gaseous TiI3, name: titanium triiodide by ωB97X-D3(BJ) → ZPE correction 0.065 eV
gaseous ZnCl2(SMe2)⁺, doublet, in loosely held pieces, cation of: dichloro(dimethyl sulfide)zinc by ωB97X-D3(BJ) → ZPE correction 2.152 eV
gaseous NbFCl3⁻, triplet, anion of: trichlorofluoroniobium by ωB97X-D3(BJ) → ZPE correction 0.128 eV, harmonic frequency of the softest vibrational mode 54 cm⁻¹, highest harmonic vibrational frequency 580 cm⁻¹
gaseous Ta(O)Me3, name: trimethyloxotantalum by ωB97X-D3(BJ) → ZPE correction 2.900 eV